First-principles data

crystal	space group	case	method	remark	result
amorphous Si3N4 surface with 4.3 NH2 nm⁻² and 4.3 NH nm⁻²	-	reaction Mo(CO)6 → MoC6O6(NH2)* (in which the surface's Si-N bond parts, with what it took from the surface in brackets) at a full inhibitor layer of 1,2,4-triazole (bound by triazole + NH2* → C2H2N3* + NH3; 3.4 per nm²), A = 1.16 nm² per cell	optB88-vdW//r2SCAN+rVV10	not checked against measurements; its edge-sharing tetrahedra may be unusually reactive; one patch of a glass that a learned potential made; the slab has a lower form	transition-state energy relative to the separated reactants 1.21 eV; ΔE‡ (from the adsorbed state) 2.01 eV; shift of the transition-state energy by the inhibitor, inhibited less uninhibited surface, each at its best site 0.31 eV; reaction energy with the products still adsorbed, referenced to the separated reactants -0.43 eV
dissociation of gaseous OF into O and F atoms	-	-	PBE0-D3(BJ)//ωB97X-D3(BJ)	not checked against measurements	dissociation energy at 0 K 2.27 eV
the reaction SiSiSi* → Si2* + Si* on Ru(10-15)	-	-	r2SCAN+rVV10//rev-vdW-DF2	not checked against measurements; an adsorbate's atoms are at most weakly bonded to each other	energy of reaction with all species adsorbed separately -0.23 eV
Ge(OH)⁺ + F dissociation pathway of isolated GeF(OH)⁺	-	-	ωB97M-V//ωB97X-D3(BJ)	not checked against measurements	dissociation energy at 0 K 1.85 eV
one Mo atom filling a single Ta vacancy 4.2 Å beneath the Si-terminated (10-12) facet of TaSi2	-	-	rev-vdW-DF2	-	Mo height above the topmost atoms of the clean surface -4.17 Å; distance of Mo from the ideal lattice position 0.02 Å; distance between Mo and the closest Si atom 2.58 Å; Bader net atomic charge Q(Mo) 0.22 e; maximum atomic displacement d_max in the host 0.04 Å
monoclinic ordered Ga0.125Al0.875N	Cm	interstitial ruthenium, ordered alloy	DD-RSH-CAM	a lower state may be missing; less sure for a partly filled d or f shell; this method missed its lab check	charge-state transition level (+3/+2) referenced to the VBM 1.04 eV; charge-state transition level (+3/+2) under the CBM 4.95 eV; charge-state transition level (+2/+1) referenced to the VBM 3.85 eV; charge-state transition level (+2/+1) under the CBM 2.14 eV; charge-state transition level (−1/−2) referenced to the VBM 5.45 eV; charge-state transition level (−1/−2) under the CBM 0.54 eV
N2H4* → NH2NH* + H* on Ir(111) at a MeCp precoverage of 1.9 nm⁻²	-	in-plane cell area 1.61 nm²	r2SCAN+rVV10//rev-vdW-DF2	the same calculation in rev-vdW-DF2 missed its lab check on clean surfaces' barriers; the clean surface's cell may differ in width	coverage-induced shift of the transition-state energy from its clean-surface value, both relative to the gas phase 0.56 eV
amorphous InGaZnO4	-	In atom (bonded to 6 O; 3.12 Å from the defect) at interstitial H (charge -1; as a hydroxyl; nearest metals Zn at 2.2 Å, Zn at 2.4 Å, In at 2.8 Å, Ga at 2.9 Å and Zn at 3.1 Å)	r²SCAN	such values missed their lab check, which had only other elements; a learned potential made the glass; metals trap two of the electrons, and in HSE06 such forms are almost never as stable as charge +1; includes a lasting rearrangement of the glass	indium-115 quadrupolar coupling C_Q 211 MHz; electric-field-gradient (EFG) asymmetry η 0.65
CH2N* → CH2* + N* on Al/Co-terminated CoAl(110)	-	-	RPBE//rev-vdW-DF2	not checked against measurements	energy of reaction with all species adsorbed separately 0.49 eV
an isolated pair of neutral Li and Sb atoms	-	lowest electronic state found, relative to the separate atoms	scalar-relativistic r2SCAN	not checked against measurements	V(r = 1.4 Å) 8.239 eV; V(r = 1.5 Å) 5.998 eV; V(r = 1.6 Å) 3.968 eV; V(r = 1.8 Å) 1.349 eV; V(r = 2 Å) -0.138 eV; V(r = 2.2 Å) -1.079 eV
gaseous AuCl(CNMe)	-	name: chloro(methyl isocyanide)gold	ωB97M-V without VV10//ωB97X-D3(BJ)	not checked against measurements	isotropic static electronic polarizability 12.2 Å^3
isolated neutral H–In atom pair	-	lowest electronic state found, relative to the separated-atom limit	scalar-relativistic CCSD(T)	not checked against measurements	V(r = 0.6 Å) 64.41 eV; V(r = 0.7 Å) 38.69 eV; V(r = 0.8 Å) 23.76 eV; V(r = 0.9 Å) 14.42 eV; V(r = 1 Å) 8.329 eV; V(r = 1.1 Å) 4.283 eV
a-In–Ga–Zn–O with cation ratio In:Ga:Zn = 1:1:4	-	Zn atom (with a share of the trapped electrons; neighbours O at 2.01, 2.02 and 2.04 Å; nearest metal Zn at 2.55 Å; 1.87 Å from the defect) at an O vacancy (charge 0; the missing O was bonded to 4 Zn; nearest metals Zn at 1.7 Å, Zn at 1.9 Å, Zn at 1.9 Å, Zn at 3.0 Å and In at 3.4 Å)	r²SCAN	such values missed their lab check; a learned potential made the glass	electric quadrupole interaction constant C_Q(⁶⁷Zn) -10.1 MHz; electric-field-gradient (EFG) asymmetry η 0.33
isolated neutral Fe–Cs atom pair	-	lowest-lying state found, classical elastic scattering, repulsive part of the interaction, vs. relative kinetic energy	scalar-relativistic r2SCAN	not checked against measurements	momentum-transport cross section for collisions at 100 eV 4.36 Å²; momentum-transport cross section for collisions at 300 eV 2.76 Å²; momentum-transport cross section for collisions at 1000 eV 1.52 Å²; momentum-transport cross section for collisions at 3000 eV 0.802 Å²
MoH2Cl + Cl⁺ dissociation channel of the isolated, rearranged MoH2Cl2⁺ ion	-	-	ωB97M-V//ωB97X-D3(BJ)	not checked against measurements; a ground state's spin is unsure	dissociation energy at 0 K 8.21 eV
[In(C2H8N2)(H2O)4]3+ + C2H8N2 = [In(C2H8N2)2(H2O)2]3+ + 2 H2O (aqueous)	-	ligand, in any protonation state: ethylenediamine	ωB97M-V/SMD//B3LYP-D4 with 12 explicit outer waters plus a DLPNO-CCSD(T) correction found without them	the same calculation in ωB97M-V/SMD missed its lab check; the method's mean absolute error on like measurements is 2.3 log units; a structure keeps a stray imaginary mode	log10 K_assoc at T = 25 °C 11.9
tetragonal MoSi2	I4/mmm	freestanding 1.17-nm-thick (001)-oriented thin film, 9-atomic-layer slab, Si-terminated on both sides, unrelaxed spacing of 1.29 Å to the subsurface Mo layer, ordered Cl adlayer of 9.7 atoms/nm² on the top surface	RPBE on rescaled r2SCAN geometries	this method missed its lab check on elements' work functions	average work function of the top and bottom surfaces 4.80 eV
amorphous Al2O3 with 7.2 OH per 100 Å² of surface	-	reaction OH* + PhPO3H2 → C6H6O3P* + H2O (PhPO3H2 = phenylphosphonic acid), surface cell area 1.11 nm², p = 10 Pa	transition-state theory on optB88-vdW//r2SCAN+rVV10	not checked against measurements; one patch of a glass that a learned potential made; the slab has a lower form; with estimated vibrations	−k_B d ln k_des/d(1/T) of the gaseous product at 250 °C 0.96 eV; log10 of the rate coefficient for desorption of the gaseous product in s⁻¹ at 250 °C 7.2
SiHMe3 adsorbed on bare Pt(111)	-	coverage 0.94 per nm², reacted: split into SiC3H9 (on Pt) and H (on Pt), 1 Si-H bond opened	vdW-DF2	the same calculation in r2SCAN+rVV10 missed its lab check; other products may be lower	reactive chemisorption energy, gas-phase reference (negative = exothermic) -1.31 eV
PF2* dissociation to PF* and F* on NiSi(010) with mixed Ni/Si termination (indexed with b < a < c)	-	-	rev-vdW-DF2	-	P–F distance in the transition state, breaking bond 1.77 Å; magnitude of the imaginary frequency at the transition state in the rigid-slab approximation 111 cm^-1; transition-state net Bader charge of the adsorbate -0.69 e; zero-point energy correction to the forward activation energy -0.02 eV
conversion of [MoO2(OH)2(H2O)] to [MoO2(C7H5O3)(OH)(H2O)] in water with uptake of C7H6O3 and release of H2O	-	ligand, in any protonation state: salicylate	ωB97M-V/C-PCM//B3LYP-D4 with no outer waters	not checked against measurements, and ωB97M-V/SMD's mean absolute error on binding constants is 8.1 log units	logarithm of the equilibrium constant (log_10 K) at 25 °C 1.1
clean CoO(100)	-	reaction Co* + AlCl3(g) → [1 Al in Co's place, with 1 Cl adsorbed]* + CoCl2(g) at a top Co atom (originally bonded to 5 O), surface area of 1.42 nm² per cell	HSE06-D3(BJ)//r2SCAN+rVV10	not checked against measurements	conversion energy ΔE_conv -1.23 eV
tetragonal (P42/nmc) phase of HfO2 doped with Nd on 6.25% of cation sites, with 1.56% of the O sites vacant for charge compensation	-	coherent with the (001) plane of the polar phase at -2% biaxial strain, in its own most stable orientation, one SQS supercell (Hf30Nd2O63)	r²SCAN	not checked against measurements; the tetragonal cell is distorted, and is tetragonal only on average; 4f levels left out	calculated E_g (counting any defect levels) 4.83 eV
reaction IrCp(CO)* → Ir(Cp)* + CO* on Al/Ir-terminated IrAl(110)	-	-	RPBE//rev-vdW-DF2	this method puts whole depositions too far uphill	energy of reaction with all species adsorbed separately -0.52 eV
pristine W(110) compared with an amorphous Si3N4 surface carrying 4.3 NH2 and 4.3 NH groups per nm²	-	initial uptake of MoCl5 after the inhibitor p-toluidine (100 Pa; a layer with a one-molecule gap in each cell wherever it stays), precursor partial pressure 10 Pa	transition-state theory on rev-vdW-DF2//r2SCAN+rVV10 (no better than guessing on published processes)	this method missed its lab check on sticking probabilities; first steps on ideal surfaces, not a film's selectivity; one patch of a glass that a learned potential made; the limits are for a further step that takes 1 s or no time; the slab has a lower form; this approach missed its lab check on selectivity; uptake on Si3N4 may be too high; uptake on W(110) may be too high	lower limit of log_10[R_uptake(W(110))/R_uptake(Si3N4)] at 550 °C 0.4; upper limit of log10 of the uptake rate on W(110) over that on Si3N4 at 550 °C 1.4
shorted SrRuO3(001)/BaTiO3(001)/SrRuO3(001) MFM stack (tetragonal P4mm ferroelectric, SrO electrode termination)	-	TiO2-terminated film of 21 cation planes, cubic perovskite SrRuO3 electrodes coherently strained to the film, sharp interfaces, monodomain	TASK on r2SCAN+rVV10 geometries	not checked against measurements	out-of-plane internal field E_int in the film (positive if parallel to the polarization) -2.4 MV/cm
AlN(10-10), with one NH2 on each top Al and one H on each top N, after replacing 4.3 NH2 per nm² by F	-	surface area of 0.93 nm² per cell	r2SCAN+rVV10	from a provisional projection	bond-averaged F-Al ICOHP for added F atoms with Al coordination number 1 -7.56 eV; mean F-Al bond order (ICOBI) for added F bonded to 1 Al 0.60
gas-phase dissociative electron attachment e⁻ + ReO2(OMe) → ReO(OMe)⁻ + O	-	-	CCSD(T)//ωB97X-D3(BJ)	not checked against measurements; some of this molecule's thresholds have a large triples correction	thermochemical onset at 0 K 5.28 eV
the gas-phase dissociative electron attachment e⁻ + SnOF2 → SnOF⁻ + F	-	-	CCSD(T)//ωB97X-D3(BJ)	not checked against measurements	thermochemical onset at 0 K 0.67 eV
phosphosilicate glass (PSG) with P:Si = 1:8 (Si32P4O74 model)	-	one Cl2 molecule, static structure, most stable location in one simulation box, center-to-nearest-atom distance in undisturbed glass: 3.14 Å, shortest contact: Cl···O 2.94 Å	r2SCAN+rVV10	the glass is a bond-switching model	sum of the net Bader charges of the molecule's atoms -0.01 e; guest molecule bond length 1.983 Å; max. glass-atom displacement 0.20 Å; glass deformation energy E_def 0.06 eV
Ge-I	-	substitutional platinum impurity, overall spin moment 0 μB when the defect charge is 0, 1 μB when it is -1	HISS	the spin is unsure; such values missed their lab check	PL FWHM (0 K, electron capture, initial charge 0) 0.07 eV
H interstitial in 2:1:3 (In:Ga:Zn) amorphous In-Ga-Zn oxide	-	E_F at the CBM, referenced to ½H2	HSE06 (relaxed in HSE06)	a learned potential made the glass; the activation energy is too high, to judge by measurements	standard deviation over samples of the minimum E_form plus long-range migration barrier, charge state +1 0.11 eV